tetragonal KNa2SbO4 [I-42m, No. 121]; r2SCAN (remark: doubtful); harmonic average of the effective mass of holes over crystal directions: 4.454 m₀
triclinic SrK2SiS3Se [P1, No. 1]; PBEsol; harmonic average of the effective mass of holes over crystal directions: 1.350 m₀